Calculated properties

second transition state in the aqueous cleavage of the Si-Si bond of SiF3-SiH3 (a cluster model of silicon) by water (helped by NH3), 3 further explicit waters, etchant at 1 mol/L, associative path; at this point: Si-Si breaks by ωB97M-V/SMD//B3LYP-D4 → WBI of the Si–Si bond to the leaving group 0.15, IAO atomic charge at the Si centre 2.06 e, net atomic charge of the leaving Si from IAO population analysis -0.29 e
second transition state in the aqueous oxidation of the Si-Si bond of SiHF-Si on an edge of a ten-atom cage cut from silicon and capped with H, as on a (100) face (a cluster model of silicon) by ClO⁻, 3 further explicit waters, etchant at 1 mol/L, multistep oxidation; at this point: Si-O forms, Si-Si breaks and O-Cl breaks by ωB97M-V/SMD//B3LYP-D4 → WBI of the Si–Si bond to the leaving group 0.72, IAO atomic charge at the Si centre 0.89 e, net atomic charge of the leaving Si from IAO population analysis 0.03 e
third transition state in the aqueous oxidation of the Si-Si bond of SiF3-SiH2F (a cluster model of silicon) by H2O2, 3 further explicit waters, etchant at 1 mol/L, multistep oxidation; at this point: 2 Si-O bonds form, Si-Si breaks, O-O breaks and H transfer by ωB97M-V/SMD//B3LYP-D4 → WBI of the Si–Si bond to the leaving group 0.60, IAO atomic charge at the Si centre 1.53 e, net atomic charge of the leaving Si from IAO population analysis 1.08 e, Wiberg bond order of the Si–O bond being formed 0.23
second intermediate in the aqueous cleavage of the Si-Si bond of SiH(SiH3)2-SiH3 (a cluster model of silicon) by F⁻, 2 further explicit waters, etchant at 1 mol/L, associative path; at this point: with the bond broken and a new group on the center by ωB97M-V/SMD//B3LYP-D4 → WBI of the Si–Si bond to the leaving group 0.07, IAO atomic charge at the Si centre 0.69 e, net atomic charge of the leaving Si from IAO population analysis -0.21 e, Si–F Wiberg index for the newly created bond 0.54
the first intermediate in the aqueous cleavage of the Si-Si bond of SiF2-Si on an edge of a ten-atom cage cut from silicon and capped with H, as on a (100) face (a cluster model of silicon) by OH⁻ with N(CH3)4⁺, 3 further explicit waters, etchant at 1 mol/L, its parts already together, associative path; at this point: adduct by ωB97M-V/SMD//B3LYP-D4 → WBI of the Si–Si bond to the leaving group 0.88, IAO atomic charge at the Si centre 1.23 e, net atomic charge of the leaving Si from IAO population analysis -0.04 e, Si–O Wiberg index for the newly created bond 0.70
first intermediate in the aqueous cleavage of the Si-Si bond of Si(OH)3-Si(SiH3)(GeH3)2 (a cluster model of SiGe) by water, 3 further explicit waters, in pure water, associative path; at this point: adduct by ωB97M-V/SMD//B3LYP-D4 → WBI of the Si–Si bond to the leaving group 0.83, IAO atomic charge at the Si centre 1.57 e, net atomic charge of the leaving Si from IAO population analysis -0.20 e
the first transition state in the aqueous oxidation of the Si-Si bond of SiF-Si at a corner of a ten-atom cage cut from silicon and capped with H, as on a (111) face (a cluster model of silicon) by ClO⁻, 3 further explicit waters, etchant at 1 mol/L, multistep oxidation; at this point: Si-O forms by ωB97M-V/SMD//B3LYP-D4 (remark: the vibrations don't confirm a saddle) → WBI of the Si–Si bond to the leaving group 0.96, IAO atomic charge at the Si centre 0.59 e, net atomic charge of the leaving Si from IAO population analysis 0.21 e
intermediate in the aqueous oxidation of the Si-Si bond of Si(OH)2-Si on an edge of a ten-atom cage cut from silicon and capped with H, as on a (100) face (a cluster model of silicon) by H2SO5, 3 further explicit waters, etchant at 1 mol/L, its parts already together, multistep oxidation; at this point: adduct by ωB97M-V/SMD//B3LYP-D4 → WBI of the Si–Si bond to the leaving group 0.92, IAO atomic charge at the Si centre 1.05 e, net atomic charge of the leaving Si from IAO population analysis -0.02 e
the intermediate in the aqueous oxidation of the Si-Si bond of SiH(OSiH3)2-SiH3 (a cluster model of silicon's native oxide) by H2O2 with NH3, 3 further explicit waters, etchant at 1 mol/L, its parts already together, multistep oxidation; at this point: adduct by ωB97M-V/SMD//B3LYP-D4 → WBI of the Si–Si bond to the leaving group 0.89, IAO atomic charge at the Si centre 1.19 e, net atomic charge of the leaving Si from IAO population analysis 0.30 e
second intermediate in the aqueous oxidation of the Si-Si bond of SiF3-SiH2SiH3 (a cluster model of silicon) by H2O2, 3 further explicit waters, etchant at 1 mol/L, multistep oxidation; at this point: adduct by ωB97M-V/SMD//B3LYP-D4 → WBI of the Si–Si bond to the leaving group 0.86, IAO atomic charge at the Si centre 1.66 e, net atomic charge of the leaving Si from IAO population analysis 0.10 e, Si–O Wiberg index for the newly created bond 0.51
TS-1 of Si-Si bond breaking by the OH⁻ anion in the silicon model cluster SiH(SiH3)2-SiH3 in aqueous solution, no further explicit waters, etchant at 1 mol/L, associative path; at this point: Si-O forms by ωB97M-V/SMD//B3LYP-D4 → WBI of the Si–Si bond to the leaving group 1, IAO atomic charge at the Si centre 0.06 e, net atomic charge of the leaving Si from IAO population analysis 0.42 e, Wiberg bond order of the Si–O bond being formed 0.04